Computed values

Crystal & Space group & System & Theory & Remark & Result \\
\hline
gas-phase dissociative ionization e⁻ + GaMe(NMe3) → Ga(NMe3)⁺ + CH3 + 2 e⁻ & - & - & B2GP-PLYP-D3(BJ)//ωB97X-D3(BJ) & not checked against measurements & thermochemical onset at 0 K 7.23 eV \\
amorphous SiO₂ with 4.1 OH/nm² & - & reaction O-H* + Mo(PhEt)2 → O-Mo(PhEt)(PhEt·H)* (Mo(PhEt)2 = bis(ethylbenzene)molybdenum) at a full inhibitor layer of bis(dimethylamino)dimethylsilane (bound by SiMe2(NMe2)2 + H* → SiC4H12N* + C2H7N; 2.1 per nm²), cell footprint 1.45 nm², gas pressure set to 10 Pa & transition-state theory on r2SCAN+rVV10 & not checked against measurements; one patch of a glass that a learned potential made; the slab has a lower form; with estimated vibrations & log10 A (s⁻¹), reaction from the adsorbed state, 250 °C 12.7; decadic logarithm of the rate coefficient in s⁻¹ for reaction out of the adsorbed state at 250 °C -9.0 \\
W (110), bare & - & reaction [C8H17O3P]H* + HfCp(NMe2)3 → [C8H17O3P]Hf(C5H5)(NMe2)2* + HNMe2 (HfCp(NMe2)3 = (cyclopentadienyl)tris(dimethylamido)hafnium) at a full inhibitor layer of octylphosphonic acid (bound by OctPO3H2 → PC8H18O3* + ½ H2; 5.4 per nm²), less one molecule per cell,, cell footprint 1.48 nm², gas pressure set to 10 Pa & transition-state theory on rev-vdW-DF2//r2SCAN+rVV10 & not checked against measurements; from a constrained structure, not a true saddle; the reference layer relaxed to a lower form; with estimated vibrations & Arrhenius activation energy at 250 °C, relative to the adsorbed state 7.60 eV; decadic logarithm of the rate coefficient in s⁻¹ for reaction out of the adsorbed state at 250 °C -65.0; log10 of the reaction probability per surface collision at 250 °C -79.3 \\
Σ3 (551̄)/(117) asymmetric tilt grain boundary about [11̄0] in RuAl (CsCl structure) & - & - & RPBE & not checked against measurements & W_sep (work of separation) 3.10 J m⁻² \\
Ge (germanium) & Fd3̄m, #227 & (001)[100] shear loading, all other σij = 0 & DFT-r2SCAN & this method missed its lab check & theoretical shear strength at the first true-stress peak 10.8 GPa; τ_ideal/G 0.161 \\
amorphous indium gallium zinc oxide with an atomic ratio of In:Ga:Zn = 1:3:2 & - & O atom (bonded to 2 Ga and 1 Zn; 2.66 Å from the defect) at an O vacancy (charge 0; the missing O was bonded to 3 Ga; nearest metals Ga at 1.4 Å, Ga at 1.6 Å, Ga at 3.3 Å, Zn at 3.3 Å and Zn at 3.3 Å) & LAK on r2SCAN geometries & such values missed their lab check; a learned potential made the glass & electric quadrupole coupling constant C_Q of the O-17 nucleus 4.55 MHz \\
an isolated pair of neutral Li and Cd atoms & - & lowest electronic state found, spin-unrestricted & scalar-relativistic r2SCAN & - & number of excess majority-spin electrons at a distance of 2.4 Å 1; number of excess majority-spin electrons at a distance of 2.6 Å 1 \\
L12 LuAl₃ & - & - & DFT-r2SCAN & not checked against measurements & ballistic-limit conductance per cross-sectional area, current crossing the (001) plane 0.575 ×10¹⁵ S/m²; ballistic-limit conductance per cross-sectional area, current crossing the (110) plane 0.569 ×10¹⁵ S/m²; ballistic-limit conductance per cross-sectional area, current crossing the (111) plane 0.544 ×10¹⁵ S/m²; direction-averaged specific Sharvin conductance 0.566 ×10¹⁵ S/m² \\
HCl-mediated In–O bond scission in the In₂O₃ model cluster In(OH)₂(H₂O)-OIn(OH)₂(H₂O) in water & - & microsolvated by 3 additional H2O, c(preassociated etchant) = 1 mol/L, entering ligand first adds to the metal center & ωB97M-V/C-PCM//B3LYP-D4 & this method missed its lab check; the change with temperature is unreliable; the metal has fewer neighbors than in many solids, so may react far more easily than its film; the metal may hold too few waters; ωB97M-V's barriers on metals are below measured ones; forms with a further bridge, which can be much lower, were left out & log10 of the reaction rate per bond in 1/s from the Eyring equation at 80 °C with the preassociated etchant complex at 1 M 7.1 \\
RhCl(PF₃)₂(ads) on Si-precovered Rh(111) with an Si areal density of 10.2 × 10^14 cm⁻² & - & slab cell with a surface area of 1.57 nm² & rev-vdW-DF2 & an adsorbed state may be short-lived; it may split as it lands & net charge of the adsorbed species by Bader analysis -1.09 e; change in work function due to adsorption -0.03 eV; harmonic ν_max of the adsorbate 845 cm^-1 \\
SnO₂ (P42/mnm) doped on the Sn site at an atomic ratio Ce/(Ce + Sn) = 3.12% (8.6×10²⁰ cm⁻³) & - & without spin-orbit coupling, periodic arrangement of neutral dopant atoms, undoped bulk r2SCAN cell dimensions & DFT-r2SCAN & the same calculation in HSE06 missed its lab check & calculated doping-induced band gap change between the host-like band edges 0.194 eV \\
3C-silicon carbide & F4̄3m, #216 & Y on the Si site & DD-RSH-CAM & this method missed its lab check & (+/0) level relative to the valence band maximum 0.57 eV; (+/0) level's depth below the conduction band minimum 1.88 eV; (0/-) level relative to the valence band maximum 1.11 eV; (0/-) level's depth below the conduction band minimum 1.33 eV \\
Ru (0001), bare & - & bis(ethylcyclopentadienyl)ruthenium adsorbed on a full inhibitor layer of butylphosphonic acid (bound by BuPO3H2 → PC4H10O3* + ½ H2; 5.7 per nm²), in-plane cell area 1.57 nm² & transition-state theory on r2SCAN+rVV10 & not checked against measurements; the reference layer relaxed to a lower form; with estimated vibrations & activation energy for molecular desorption from the Arrhenius equation at 250 °C 0.67 eV; log10 A (s⁻¹), molecular desorption, 250 °C 18.2; log10 k_des (k_des in s⁻¹) for desorption of the intact molecule at 150 °C 10.3; log10 k_des (k_des in s⁻¹) for desorption of the intact molecule at 250 °C 11.8; log10 k_des (k_des in s⁻¹) for desorption of the intact molecule at 350 °C 12.8 \\
an isolated pair of neutral N and O atoms & - & lowest electronic state found & scalar-relativistic r2SCAN & - & highest occupied orbital eigenvalue εH at 0.25 Å -5.09 eV; highest occupied orbital eigenvalue εH at 0.3 Å -4.62 eV; highest occupied orbital eigenvalue εH at 0.35 Å -2.88 eV; highest occupied orbital eigenvalue εH at 0.4 Å -2.54 eV; highest occupied orbital eigenvalue εH at 0.45 Å -2.45 eV; highest occupied orbital eigenvalue εH at 0.5 Å -2.39 eV \\
TiN(100) (clean surface) & - & reaction Hf(OiPr)4 → C12H27HfO4* + H* (by C-H scission, with the H going to the surface's N; Hf(OiPr)4 = tetraisopropoxohafnium), in-plane cell area 1.78 nm² & r2SCAN+rVV10 & - & Bader charge of the reacting Ti atom at the transition state 1.86 e; Bader charge of the reacting N atom at the transition state -1.71 e; Bader charge of the reacting C atom at the transition state -0.36 e; Bader charge of the reacting H atom at the transition state 0.36 e \\
Si-Si bond-breaking attack of HF₂⁻(aq) on the SiF₃-SiH₃ cluster model of silicon & - & plus 3 explicit H2O, etchant conc. 1 M, proceeding associatively & ωB97M-V/C-PCM//B3LYP-D4 & this method missed its lab check; in ωB97M-V/SMD it lies below a neighboring minimum, so is no barrier from that side & relative Gibbs energy of TS1 (Si-F formation, 25 °C, separated reactants taken as zero) 18.5 kJ mol⁻¹ \\